Computed values

Crystal	Case	Functional	Vibrational zero-point contribution to the energy barrier from the adsorbed state [eV]	Zero-point correction to ETS − E(separated reactants) [eV]	Zero-point vibrational energy (ZPVE) correction to the energy of reaction, from separated reactants to separated products [eV]
α-cristobalite SiO2(101) with 4.9 single silanols per nm²	reaction O-Pd(acac)* + N2H4 → O-Pd(NHNH2)* + Hacac (co-reactant's ligand exchange; following O-H* + Pd(acac)2 → O-Pd(acac)* + Hacac; the grafted Pd is bonded to one O and one OH of the surface), 1.63 nm² cell	r²SCAN+rVV10	-0.10	0.03	0.02